DFT results

| formula | space group | theory | volume [Å³ per atom] |
|---|---|---|---|
| Cu<sub>2</sub>AgNi | #99 | PBEsol | 12.5 |